Relaxed structures from a DFT study of Ni on Mg's site in MgZnSe2 (P-4m2)

They can include metastable forms and reference structures, such as a clean host or a free molecule. Learned potentials proposed many of the starting structures, and made any amorphous part.

A periodic cell (Mg11NiSe24Zn12, charge -1, net moment 1 μB), relaxed in HSE06:
48
Lattice="-4.0806 -8.1612 -5.8158 4.0806 -8.1612 5.8158 -8.1612 4.0806 5.8158" pbc="T T T"
Zn -2.089 -10.193 -2.951
Zn -6.066 -6.122 -2.951
Zn -2.088 -6.124 -2.951
Se -2.022 -12.242 -1.548
Se -6.122 -8.159 -1.524
Se -2.034 -8.158 -1.527
Se -6.123 -4.085 -1.522
Se -2.037 -4.078 -1.543
Mg -4.052 -12.253 -0.015
Mg 0.005 -12.316 0.011
Mg -4.076 -8.167 -0.011
Mg -8.207 -4.085 -0.033
Mg -4.07 -4.072 -0.016
Mg -0.008 -4.005 0.004
Se 0.011 -1.92 1.443
Se 0.002 -14.391 1.465
Se -4.075 -10.21 1.514
Se 0.008 -10.223 1.491
Se -8.162 -6.118 1.513
Se -4.072 -6.12 1.515
Se 0.014 -6.099 1.489
Se -8.16 -2.049 1.511
Se -4.072 -2.037 1.516
Zn -6.118 -10.272 2.932
Zn -2.02 -10.212 2.895
Zn 2.046 -10.158 2.916
Zn 2.044 -6.171 2.925
Zn -6.124 -6.135 2.902
Zn -2.013 -6.121 2.894
Zn -6.12 -2.032 2.897
Zn -1.973 -2.019 2.855
Se -6.192 -12.26 4.338
Se -6.115 -8.178 4.286
Se -2.017 -8.164 4.289
Se 2.107 -8.17 4.318
Se -6.113 -4.084 4.287
Se -2.02 -4.069 4.274
Se -6.127 0.009 4.286
Mg -4.07 -8.169 5.806
Mg 0.064 -8.158 5.795
Mg -8.16 -4.082 5.81
Mg -4.061 -4.079 5.802
Mg -4.086 0.001 5.809
Se -4.073 -6.122 7.317
Se 0.011 -6.123 7.331
Se -4.073 -2.043 7.328
Zn -2.032 -6.071 8.734
Ni -4.095 -4.064 11.595

A periodic cell (Mg11NiSe24Zn12, charge +2, net moment 2 μB), relaxed in HSE06:
48
Lattice="-4.0806 -8.1612 -5.8158 4.0806 -8.1612 5.8158 -8.1612 4.0806 5.8158" pbc="T T T"
Zn -6.159 -6.158 -2.914
Se -2.077 -4.121 -1.558
Se -2.064 -12.199 -1.541
Se -6.104 -8.168 -1.526
Se -2.047 -8.163 -1.51
Se -6.144 -4.114 -1.549
Mg -4.095 -12.213 0.004
Mg -0.019 -12.237 -0.022
Mg -4.086 -8.183 0.027
Mg -0.002 -8.159 0.023
Mg -8.175 -4.101 -0.02
Mg -4.111 -4.11 -0.017
Mg -0.032 -4.079 -0.042
Se -0.017 -14.418 1.417
Se -0.006 -1.904 1.411
Se 0.015 -10.214 1.545
Se -8.151 -6.138 1.529
Se -4.064 -6.131 1.534
Se 0.035 -6.096 1.535
Se -8.162 -2.052 1.511
Se -4.089 -2.055 1.496
Se -4.095 -10.213 1.582
Zn -6.141 -10.172 2.914
Zn -2.03 -10.2 2.932
Zn -10.19 -6.073 2.889
Zn -6.094 -6.122 2.885
Zn -2.019 -6.114 2.906
Zn -10.197 -2.089 2.882
Zn -6.114 -2.061 2.87
Zn -2.075 -2.005 2.881
Se -2.007 -4.045 4.248
Se -1.971 -8.15 4.296
Se -6.106 -8.149 4.325
Se -6.126 -4.084 4.3
Se -6.127 -0.019 4.295
Se -6.279 -12.246 4.398
Se 2.18 -8.155 4.384
Mg -4.019 -8.159 5.789
Ni 4.066 -8.16 5.818
Mg -4.043 -4.072 5.759
Mg -4.067 -0.013 5.784
Mg 0.036 -8.14 5.854
Se -4.085 -6.102 7.337
Se -0.037 -6.087 7.361
Se -4.074 -2.049 7.353
Zn -6.105 -6.148 8.728
Zn -2.077 -6.147 8.718
Zn -6.097 -2.002 8.736

A periodic cell (Mg11NiSe24Zn12, charge +4), relaxed in HSE06:
48
Lattice="-4.0806 -8.1612 -5.8158 4.0806 -8.1612 5.8158 -8.1612 4.0806 5.8158" pbc="T T T"
Zn -6.237 -6.175 -2.857
Se -6.136 -4.119 -1.565
Se -2.073 -12.193 -1.509
Se -6.065 -8.178 -1.538
Se -2.05 -8.171 -1.488
Se -2.086 -4.145 -1.549
Mg -4.122 -12.179 0.027
Mg -4.119 -4.138 0.003
Ni -0.049 -0.015 0.006
Mg -4.086 -8.204 0.077
Mg -8.102 -4.104 0.057
Se 0.028 -14.541 1.358
Se 0.051 -1.789 1.374
Se -8.115 -6.165 1.508
Se -4.058 -6.145 1.539
Se -4.086 -2.058 1.466
Se -8.131 -2.033 1.486
Se -4.1 -10.229 1.641
Se 0.016 -10.218 1.581
Se 0.039 -6.089 1.563
Zn -6.159 -10.035 2.921
Zn -6.065 -6.099 2.931
Zn -2.031 -6.103 2.91
Zn -10.061 -2.122 2.925
Zn -6.094 -2.071 2.908
Zn -2.137 -1.993 2.898
Zn -2.029 -10.184 2.957
Zn -10.027 -6.069 2.961
Se -1.99 -4.03 4.22
Se -1.928 -8.128 4.285
Se -6.127 -4.075 4.297
Se -6.094 -0.04 4.322
Se -6.072 -8.117 4.367
Se 2.273 -8.135 4.421
Se -6.412 -12.241 4.513
Mg -4.044 -4.058 5.747
Mg -8.172 -0.044 5.736
Mg -8.152 -8.119 5.775
Mg -3.973 -8.131 5.819
Mg -8.131 -4.08 5.845
Mg -4.036 -0.042 5.804
Mg 0.01 -8.114 5.918
Se -4.058 -6.067 7.346
Se -0.05 -6.05 7.378
Se -4.056 -2.072 7.371
Zn -6.072 -6.26 8.661
Zn -2.095 -6.257 8.724
Zn -6.074 -1.9 8.678

A periodic cell (Mg11NiSe24Zn12, charge +4), relaxed in HSE06:
48
Lattice="-4.0806 -8.1612 -5.8158 4.0806 -8.1612 5.8158 -8.1612 4.0806 5.8158" pbc="T T T"
Zn -6.136 -6.157 -2.929
Se -2.058 -12.19 -1.52
Se -6.101 -8.168 -1.532
Se -2.033 -8.166 -1.493
Se -6.135 -4.123 -1.542
Se -2.054 -4.137 -1.539
Mg -4.095 -12.194 0.008
Mg -4.083 -8.195 0.023
Mg 0.025 -8.165 0.049
Ni -12.233 -4.078 0.01
Mg -8.174 -4.103 -0.001
Mg -4.098 -4.125 -0.022
Se 0.002 -14.436 1.434
Se 0.018 -1.89 1.421
Se -8.138 -6.14 1.544
Se -4.078 -2.06 1.504
Se -8.145 -2.048 1.52
Se -4.091 -10.211 1.638
Se 0.034 -10.223 1.58
Se -4.052 -6.15 1.575
Se 0.066 -6.095 1.566
Zn -2.008 -10.197 2.931
Zn -10.164 -6.076 2.905
Zn -6.104 -6.126 2.924
Zn -1.991 -6.117 2.898
Zn -10.162 -2.095 2.894
Zn -6.1 -2.044 2.9
Zn -2.043 -1.994 2.864
Zn -6.162 -10.163 2.955
Se -2.019 -4.037 4.234
Se -6.095 -8.144 4.341
Se -1.941 -8.148 4.311
Se -6.13 -4.078 4.285
Se -6.111 -0.013 4.29
Se -6.273 -12.243 4.406
Se 2.221 -8.158 4.397
Mg -8.156 -8.159 5.817
Mg -4 -8.146 5.803
Mg -4.056 -4.059 5.783
Mg -8.165 0.001 5.78
Mg -4.075 -0.01 5.8
Mg 0.085 -8.121 5.865
Se -4.079 -6.096 7.347
Se -0.036 -6.065 7.386
Se -4.061 -2.044 7.368
Zn -6.079 -6.165 8.737
Zn -2.09 -6.14 8.74
Zn -6.065 -1.991 8.75

A periodic cell (Mg11NiSe24Zn12, charge -2), relaxed in HSE06:
48
Lattice="-4.0806 -8.1612 -5.8158 4.0806 -8.1612 5.8158 -8.1612 4.0806 5.8158" pbc="T T T"
Zn -2.147 -10.199 -2.96
Zn -6.018 -6.105 -2.976
Zn -2.146 -6.093 -2.961
Se -2.026 -12.239 -1.531
Se -6.124 -8.145 -1.522
Se -2.043 -8.147 -1.531
Se -6.138 -4.072 -1.504
Se -2.041 -4.055 -1.524
Ni -0.007 -16.307 -0.006
Mg -4.051 -12.257 0.003
Mg -0.005 -12.328 0.038
Mg -8.164 -8.151 0.006
Mg -4.08 -8.163 -0.013
Mg -0.018 -8.152 0.003
Mg -8.256 -4.067 -0.038
Mg -4.078 -4.046 -0.004
Mg -0.015 -3.967 0.041
Se 0.005 -14.43 1.41
Se 0.003 -1.86 1.407
Se -4.083 -10.2 1.524
Se 0.007 -10.208 1.507
Se -8.176 -6.102 1.524
Se -4.082 -6.11 1.522
Se 0.002 -6.093 1.504
Se -8.172 -2.039 1.532
Se -4.07 -2.019 1.536
Zn -1.929 -2.019 2.847
Zn -2.027 -10.201 2.905
Zn -6.141 -6.127 2.912
Zn -2.022 -6.119 2.912
Zn -6.124 -2.008 2.909
Zn -6.131 -10.299 2.977
Zn 2.035 -10.092 2.983
Zn 2.032 -6.205 2.981
Se -6.12 -8.166 4.302
Se -2.017 -8.156 4.317
Se -6.116 -4.07 4.304
Se -2.029 -4.07 4.299
Se -6.133 0.026 4.307
Se -6.285 -12.233 4.415
Se 2.194 -8.148 4.406
Mg -4.079 -8.151 5.834
Mg 0.107 -8.142 5.797
Mg -4.065 -4.074 5.839
Se -4.086 -2.03 7.348
Se -4.08 -6.112 7.354
Se 0.009 -6.117 7.356
Zn -2.03 -6.008 8.79

A periodic cell (Mg11NiSe24Zn12, charge +3, net moment 3 μB), relaxed in HSE06:
48
Lattice="-4.0806 -8.1612 -5.8158 4.0806 -8.1612 5.8158 -8.1612 4.0806 5.8158" pbc="T T T"
Zn -6.151 -6.173 -2.939
Se -2.075 -4.137 -1.555
Se -2.057 -12.198 -1.533
Se -6.113 -8.179 -1.522
Se -2.037 -8.172 -1.493
Se -6.15 -4.132 -1.548
Mg -4.09 -12.213 -0.014
Mg -4.082 -8.193 0.007
Mg -8.198 -4.107 -0.008
Mg -4.106 -4.119 -0.036
Ni -0.013 -0.007 -0.002
Se -0.014 -14.438 1.426
Se 0.001 -1.903 1.418
Se -8.149 -6.144 1.531
Se 0.037 -6.097 1.546
Se -8.162 -2.057 1.51
Se -4.095 -2.064 1.505
Se -4.094 -10.216 1.607
Se 0.014 -10.228 1.558
Se -4.068 -6.142 1.558
Zn -2.066 -2.002 2.844
Zn -6.163 -10.17 2.931
Zn -2.019 -10.207 2.92
Zn -10.176 -6.074 2.882
Zn -6.119 -6.127 2.907
Zn -2.009 -6.118 2.885
Zn -10.184 -2.108 2.873
Zn -6.134 -2.063 2.884
Se -2.009 -4.039 4.243
Se -6.105 -8.156 4.328
Se -1.967 -8.153 4.303
Se -6.124 -4.087 4.296
Se -6.128 -0.022 4.292
Se -6.291 -12.251 4.392
Se 2.199 -8.164 4.377
Mg -8.17 -8.176 5.793
Mg -4.032 -8.162 5.8
Mg 0.062 -8.139 5.838
Mg -8.144 -4.088 5.837
Mg -4.058 -4.073 5.766
Mg -8.185 0.003 5.766
Mg -4.087 -0.018 5.798
Se -4.084 -6.102 7.336
Se -0.039 -6.084 7.372
Se -4.073 -2.058 7.356
Zn -6.095 -6.171 8.712
Zn -2.094 -6.156 8.727
Zn -6.089 -1.995 8.724

A periodic cell (Mg11NiSe24Zn12, charge +4, net moment 2 μB), relaxed in HSE06:
48
Lattice="-4.0806 -8.1612 -5.8158 4.0806 -8.1612 5.8158 -8.1612 4.0806 5.8158" pbc="T T T"
Ni -4.085 -8.162 -5.806
Zn -6.159 -6.159 -2.926
Se -2.073 -4.135 -1.561
Se -2.063 -12.195 -1.533
Se -6.109 -8.174 -1.537
Se -2.039 -8.169 -1.511
Se -6.158 -4.126 -1.544
Mg -4.107 -12.198 -0.02
Mg -4.083 -8.197 0.004
Mg 0.018 -8.163 0.034
Mg -8.202 -4.105 -0.005
Mg -4.11 -4.124 -0.031
Se -0.014 -14.43 1.42
Se -0.006 -1.903 1.405
Se -8.159 -6.145 1.527
Se 0.048 -6.091 1.545
Se -4.098 -2.053 1.488
Se -8.166 -2.048 1.496
Se -4.096 -10.216 1.64
Se 0.022 -10.22 1.564
Se -4.066 -6.152 1.565
Zn -6.18 -10.15 2.945
Zn -2.006 -10.195 2.934
Zn -10.165 -6.077 2.895
Zn -6.12 -6.121 2.919
Zn -2 -6.116 2.889
Zn -10.166 -2.1 2.884
Zn -6.129 -2.057 2.891
Zn -2.081 -2.002 2.857
Se -2.027 -4.034 4.229
Se -6.109 -8.147 4.326
Se -1.946 -8.141 4.3
Se -6.143 -4.077 4.272
Se -6.13 -0.016 4.271
Se -6.302 -12.249 4.394
Se 2.216 -8.156 4.375
Mg -8.167 -8.159 5.805
Mg -4.018 -8.15 5.79
Mg 0.079 -8.12 5.85
Mg -4.074 -4.064 5.758
Mg -8.182 -0.002 5.765
Mg -4.092 -0.013 5.786
Se -4.088 -6.094 7.326
Se -0.044 -6.06 7.381
Se -4.072 -2.049 7.352
Zn -6.088 -6.182 8.706
Zn -2.109 -6.159 8.724
Zn -6.081 -1.976 8.717

A periodic cell (Mg11NiSe24Zn12, charge +4), relaxed in DD-RSH-CAM with forces of up to 0.12 eV/Å left:
48
Lattice="-4.0806 -8.1612 -5.8158 4.0806 -8.1612 5.8158 -8.1612 4.0806 5.8158" pbc="T T T"
Zn -6.121 -6.147 -2.931
Se -2.042 -12.241 -1.496
Se -6.107 -8.168 -1.506
Se -2.023 -8.178 -1.477
Se -6.129 -4.11 -1.504
Se -2.046 -4.115 -1.522
Mg -4.083 -12.202 -0.001
Mg -8.149 -8.159 -0.016
Mg -4.073 -8.185 -0.009
Mg -8.165 -4.066 0.003
Mg -4.077 -4.108 -0.028
Ni -0.002 -0.049 0.01
Se 0.016 -14.366 1.48
Se -8.131 -6.136 1.536
Se 0.028 -6.12 1.546
Se -8.147 -2.033 1.529
Se -4.073 -2.047 1.506
Se 0.024 -2.046 1.511
Se -4.082 -10.191 1.6
Se 0.015 -10.221 1.556
Se -4.06 -6.139 1.557
Zn -6.145 -10.157 2.92
Zn -2.019 -10.191 2.928
Zn -10.152 -6.106 2.906
Zn -6.1 -6.098 2.904
Zn -2.011 -6.117 2.901
Zn -10.18 -2.1 2.89
Zn -6.102 -2.028 2.886
Zn -2.048 -2.025 2.87
Se -1.978 -8.147 4.344
Se -6.115 -4.061 4.314
Se -2.023 -4.052 4.297
Se -6.096 0.013 4.301
Se -6.224 -12.219 4.395
Se 2.174 -8.166 4.368
Se -6.086 -8.141 4.357
Mg -8.157 -8.173 5.8
Mg -4.026 -8.132 5.837
Mg 0.07 -8.117 5.832
Mg -8.14 -4.098 5.827
Mg -4.068 -4.054 5.787
Mg -8.152 -0.031 5.753
Se -4.072 -6.067 7.345
Se -0.015 -6.067 7.371
Se -4.067 -2.034 7.359
Zn -6.097 -6.161 8.713
Zn -2.065 -6.097 8.731
Zn -6.099 -2.028 8.722

A periodic cell (Mg11NiSe24Zn12, charge +3, net moment 1 μB), relaxed in DD-RSH-CAM:
48
Lattice="-4.0806 -8.1612 -5.8158 4.0806 -8.1612 5.8158 -8.1612 4.0806 5.8158" pbc="T T T"
Ni -4.098 -8.178 -5.754
Zn -6.162 -6.148 -2.885
Se -2.049 -12.241 -1.5
Se -6.112 -8.177 -1.514
Se -2.038 -8.169 -1.493
Se -6.18 -4.106 -1.51
Se -2.082 -4.098 -1.529
Mg -4.096 -12.218 0.004
Mg -4.086 -8.184 0.005
Mg 0.003 -8.163 0.013
Mg -8.211 -4.103 0.002
Mg -4.116 -4.117 -0.007
Se -0.019 -14.336 1.518
Se 0.007 -10.223 1.537
Se -8.172 -6.143 1.518
Se -4.066 -6.142 1.522
Se 0.03 -6.09 1.523
Se -8.185 -2.053 1.491
Se -4.08 -2.058 1.479
Se -0.007 -2.03 1.524
Se -4.078 -10.206 1.561
Zn -6.122 -2.063 2.845
Zn -6.133 -10.167 2.892
Zn -2.028 -10.212 2.941
Zn -10.178 -6.106 2.928
Zn -6.104 -6.115 2.868
Zn -2.021 -6.107 2.901
Zn -10.19 -2.075 2.914
Zn -2.089 -2.04 2.912
Se -6.261 -12.255 4.308
Se -6.092 -8.153 4.324
Se -1.945 -8.153 4.288
Se 2.16 -8.165 4.296
Se -6.128 -4.078 4.3
Se -2.026 -4.073 4.294
Se -6.125 -0.019 4.279
Mg -8.183 -0.003 5.749
Mg -8.16 -8.17 5.791
Mg -4.003 -8.174 5.784
Mg 0.071 -8.152 5.843
Mg -4.064 -4.076 5.773
Mg -4.075 -0.003 5.777
Se -4.083 -6.126 7.296
Se -0.01 -6.106 7.334
Se -4.063 -2.035 7.317
Zn -6.098 -6.16 8.711
Zn -2.068 -6.155 8.679
Zn -6.089 -2.003 8.712

A periodic cell (Mg11NiSe24Zn12, charge +2, net moment 2 μB), relaxed in DD-RSH-CAM:
48
Lattice="-4.0806 -8.1612 -5.8158 4.0806 -8.1612 5.8158 -8.1612 4.0806 5.8158" pbc="T T T"
Zn -6.157 -6.13 -2.896
Se -2.052 -12.238 -1.513
Se -6.115 -8.166 -1.513
Se -2.041 -8.162 -1.499
Se -6.134 -4.093 -1.509
Se -2.065 -4.081 -1.529
Mg -4.091 -12.224 0.001
Mg -4.089 -8.176 0.007
Mg 0.002 -8.156 0.008
Mg -8.175 -4.094 -0.021
Mg -4.099 -4.099 -0.006
Ni -0.02 0 0.018
Se -0.015 -14.318 1.509
Se -4.084 -10.207 1.54
Se 0 -10.208 1.528
Se -8.156 -6.136 1.517
Se -4.069 -6.132 1.514
Se 0.015 -6.091 1.518
Se -8.169 -2.051 1.506
Se -4.079 -2.041 1.488
Se -0.002 -2.014 1.508
Zn -6.127 -10.199 2.883
Zn -2.041 -10.201 2.931
Zn -10.182 -6.098 2.906
Zn -6.101 -6.124 2.877
Zn -2.035 -6.116 2.907
Zn -10.195 -2.062 2.9
Zn -6.115 -2.057 2.856
Zn -2.076 -2.026 2.9
Se -6.109 -8.171 4.324
Se -2.002 -8.152 4.305
Se 2.119 -8.155 4.344
Se -6.121 -4.08 4.307
Se -2.023 -4.066 4.287
Se -6.118 0.002 4.294
Se -6.202 -12.252 4.359
Mg -8.171 -8.16 5.792
Mg -4.035 -8.167 5.802
Mg 0.034 -8.148 5.808
Mg -4.055 -4.077 5.778
Mg -8.18 0.007 5.759
Mg -4.071 -0.007 5.795
Se -4.087 -6.108 7.314
Se -0.01 -6.107 7.329
Se -4.075 -2.049 7.329
Zn -6.113 -6.12 8.713
Zn -2.055 -6.122 8.679
Zn -6.107 -2.029 8.717

A periodic cell (Mg11NiSe24Zn12, net moment 2 μB), relaxed in DD-RSH-CAM:
48
Lattice="-4.0806 -8.1612 -5.8158 4.0806 -8.1612 5.8158 -8.1612 4.0806 5.8158" pbc="T T T"
Zn -6.103 -6.131 -2.919
Se -2.038 -12.239 -1.517
Se -6.116 -8.163 -1.508
Se -2.039 -8.167 -1.495
Se -6.138 -4.093 -1.508
Se -2.045 -4.086 -1.515
Mg -4.073 -12.244 0
Mg -4.084 -8.174 0.014
Mg -8.188 -4.088 0.003
Mg -4.09 -4.083 -0.007
Se 0.023 -14.334 1.486
Se -4.093 -10.215 1.524
Se -0.004 -10.216 1.495
Se -8.157 -6.126 1.509
Se -4.076 -6.121 1.505
Se 0.006 -6.1 1.487
Se -8.155 -2.044 1.505
Se -4.069 -2.039 1.499
Se 0.022 -1.966 1.459
Zn -6.136 -10.229 2.937
Zn -2.039 -10.211 2.91
Zn -10.204 -6.107 2.898
Zn -6.116 -6.127 2.91
Zn -2.028 -6.116 2.898
Zn -10.19 -2.055 2.911
Zn -6.111 -2.04 2.902
Zn -2.01 -2.023 2.879
Se -6.118 -8.169 4.311
Se -2.029 -8.16 4.301
Se 2.031 -8.169 4.281
Se -6.113 -4.081 4.306
Se -2.022 -4.067 4.288
Se -6.12 0.003 4.303
Se -6.193 -12.246 4.376
Mg -8.159 -8.188 5.813
Mg -4.069 -8.168 5.809
Mg 0.005 -8.153 5.818
Ni 4.002 -8.136 5.794
Mg -8.151 -4.081 5.817
Mg -4.062 -4.078 5.798
Mg -8.162 0.038 5.807
Mg -4.081 0 5.811
Se -4.072 -6.12 7.309
Se -0.005 -6.117 7.334
Se -4.073 -2.044 7.317
Zn -6.117 -6.142 8.698
Zn -2.054 -6.099 8.744
Zn -6.118 -2.03 8.706

A periodic cell (Mg11NiSe24Zn12, charge -1, net moment 1 μB), relaxed in DD-RSH-CAM:
48
Lattice="-4.0806 -8.1612 -5.8158 4.0806 -8.1612 5.8158 -8.1612 4.0806 5.8158" pbc="T T T"
Zn -2.082 -10.197 -2.944
Zn -6.07 -6.121 -2.946
Zn -2.083 -6.122 -2.948
Se -2.022 -12.243 -1.529
Se -6.123 -8.16 -1.507
Se -2.033 -8.159 -1.511
Se -6.118 -4.084 -1.507
Se -2.037 -4.079 -1.528
Mg -4.052 -12.253 -0.015
Mg -4.076 -8.165 -0.011
Mg -8.199 -4.086 -0.034
Mg -4.069 -4.073 -0.014
Mg -0.007 -4.02 0.005
Se 0.002 -14.351 1.464
Se -4.069 -10.207 1.494
Se 0.007 -10.217 1.477
Se -8.159 -6.118 1.5
Se -4.072 -6.12 1.501
Se 0.009 -6.106 1.473
Se -8.158 -2.049 1.496
Se -4.076 -2.038 1.502
Se 0.008 -1.967 1.46
Zn -6.113 -10.26 2.921
Zn -2.02 -10.211 2.896
Zn 2.043 -10.161 2.913
Zn 2.04 -6.163 2.916
Zn -6.122 -6.134 2.902
Zn -2.015 -6.121 2.894
Zn -6.121 -2.033 2.898
Zn -1.984 -2.026 2.866
Se -6.164 -12.248 4.33
Se -6.112 -8.174 4.298
Se -2.022 -8.163 4.302
Se 2.08 -8.163 4.313
Se -6.112 -4.084 4.301
Se -2.022 -4.074 4.295
Se -6.127 0.007 4.299
Mg -8.153 -8.22 5.823
Mg -4.07 -8.17 5.806
Mg 0.054 -8.16 5.792
Mg -8.159 -4.082 5.807
Mg -4.063 -4.08 5.804
Mg -4.087 0.003 5.808
Se -4.073 -6.124 7.302
Se 0.01 -6.124 7.314
Se -4.073 -2.041 7.31
Zn -2.031 -6.073 8.732
Ni -4.093 -4.076 11.596

A periodic cell (Mg11NiSe24Zn12, charge -2), relaxed in DD-RSH-CAM:
48
Lattice="-4.0806 -8.1612 -5.8158 4.0806 -8.1612 5.8158 -8.1612 4.0806 5.8158" pbc="T T T"
Zn -2.148 -10.199 -2.963
Zn -6.019 -6.105 -2.976
Zn -2.148 -6.093 -2.964
Se -2.025 -12.234 -1.516
Se -6.127 -8.146 -1.508
Se -2.042 -8.147 -1.516
Se -6.138 -4.075 -1.487
Se -2.038 -4.06 -1.51
Ni -0.008 -16.308 -0.006
Mg -4.051 -12.257 0.004
Mg -0.003 -12.329 0.043
Mg -4.081 -8.161 -0.014
Mg -0.017 -8.152 0.003
Mg -8.166 -8.149 0.006
Mg -8.258 -4.068 -0.042
Mg -4.075 -4.047 -0.005
Mg -0.013 -3.966 0.046
Se 0.003 -14.42 1.403
Se 0.001 -1.87 1.401
Se -4.083 -10.198 1.509
Se 0.008 -10.206 1.493
Se -8.174 -6.101 1.511
Se -4.08 -6.109 1.508
Se 0.005 -6.093 1.489
Se -8.17 -2.04 1.518
Se -4.071 -2.02 1.522
Zn -1.929 -2.019 2.846
Zn -2.027 -10.203 2.907
Zn -6.139 -6.126 2.912
Zn -2.019 -6.117 2.913
Zn -6.124 -2.008 2.909
Zn -6.13 -10.299 2.978
Zn 2.035 -10.093 2.984
Zn 2.032 -6.204 2.982
Se -6.119 -8.165 4.314
Se -2.02 -8.156 4.331
Se -6.116 -4.071 4.318
Se -2.031 -4.067 4.315
Se -6.134 0.024 4.32
Se -6.276 -12.232 4.422
Se 2.184 -8.148 4.412
Mg -4.081 -8.153 5.835
Mg 0.106 -8.143 5.792
Mg -4.066 -4.073 5.84
Se -4.08 -6.114 7.339
Se 0.005 -6.119 7.342
Se -4.085 -2.027 7.333
Zn -2.03 -6.007 8.792

A periodic cell (Mg11NiSe24Zn12, charge +4, net moment 2 μB), relaxed in DD-RSH-CAM:
48
Lattice="-4.0806 -8.1612 -5.8158 4.0806 -8.1612 5.8158 -8.1612 4.0806 5.8158" pbc="T T T"
Ni -4.1 -8.176 -5.729
Zn -6.161 -6.141 -2.897
Se -2.042 -12.229 -1.495
Se -6.123 -8.174 -1.51
Se -2.015 -8.163 -1.486
Se -6.208 -4.106 -1.503
Se -2.084 -4.102 -1.524
Mg -4.088 -12.197 -0.019
Mg -4.072 -8.181 -0.038
Mg 0.02 -8.155 0.028
Mg -8.253 -4.096 -0.013
Mg -4.125 -4.121 -0.035
Se -0.014 -14.345 1.531
Se 0.013 -10.225 1.54
Se -8.177 -6.132 1.526
Se 0.038 -6.073 1.521
Se -4.077 -2.062 1.482
Se -8.189 -2.048 1.498
Se 0.004 -2.013 1.536
Se -4.081 -10.187 1.606
Se -4.068 -6.158 1.558
Zn -2.003 -10.197 2.935
Zn -6.162 -10.141 2.915
Zn -10.169 -6.099 2.945
Zn -6.128 -6.112 2.901
Zn -1.997 -6.106 2.888
Zn -10.181 -2.071 2.927
Zn -6.128 -2.053 2.853
Zn -2.089 -2.032 2.891
Se -6.327 -12.254 4.281
Se 2.213 -8.161 4.256
Se -6.097 -8.144 4.332
Se -1.909 -8.142 4.304
Se -6.134 -4.067 4.292
Se -2.029 -4.058 4.291
Se -6.139 -0.015 4.275
Mg -4.077 -4.07 5.749
Mg -8.187 0.006 5.748
Mg -8.157 -8.165 5.794
Mg -4 -8.174 5.753
Mg 0.106 -8.138 5.849
Mg -4.099 0.008 5.758
Se -4.087 -6.13 7.294
Se -0.01 -6.074 7.346
Se -4.069 -2.024 7.319
Zn -6.099 -6.187 8.699
Zn -2.079 -6.17 8.677
Zn -6.094 -1.97 8.704

A periodic cell (Mg11NiSe24Zn12, charge +1, net moment 3 μB), relaxed in DD-RSH-CAM:
48
Lattice="-4.0806 -8.1612 -5.8158 4.0806 -8.1612 5.8158 -8.1612 4.0806 5.8158" pbc="T T T"
Ni -4.078 -8.168 -5.802
Zn -6.156 -6.129 -2.908
Se -2.05 -12.238 -1.513
Se -6.118 -8.164 -1.519
Se -2.045 -8.162 -1.506
Se -6.143 -4.091 -1.516
Se -2.062 -4.085 -1.528
Mg -4.095 -12.228 0.012
Mg -4.093 -8.175 0.014
Mg -8.187 -4.086 -0.012
Mg -4.105 -4.095 -0.005
Se -0.013 -14.315 1.488
Se -4.092 -10.208 1.529
Se 0.004 -10.204 1.521
Se -8.149 -6.128 1.506
Se -4.073 -6.126 1.5
Se 0.016 -6.106 1.518
Se -8.162 -2.045 1.499
Se -4.082 -2.043 1.482
Se -0.001 -2.035 1.498
Zn -6.132 -10.201 2.924
Zn -2.05 -10.203 2.92
Zn -10.168 -6.102 2.891
Zn -6.104 -6.118 2.904
Zn -2.045 -6.12 2.906
Zn -10.188 -2.059 2.882
Zn -6.117 -2.049 2.888
Zn -2.079 -2.03 2.902
Se -6.105 -8.159 4.315
Se -2.015 -8.156 4.303
Se -6.116 -4.076 4.303
Se -2.032 -4.072 4.291
Se -6.113 -0.003 4.294
Se -6.198 -12.247 4.359
Se 2.115 -8.158 4.353
Mg -8.162 -0.013 5.75
Mg -8.15 -8.153 5.78
Mg -4.056 -8.16 5.813
Mg 0.02 -8.147 5.819
Mg -8.148 -4.08 5.804
Mg -4.072 -4.076 5.797
Mg -4.08 -0.003 5.806
Se -4.079 -6.109 7.314
Se -0.019 -6.109 7.326
Se -4.068 -2.044 7.322
Zn -6.098 -6.12 8.708
Zn -2.062 -6.113 8.726
Zn -6.088 -2.035 8.71
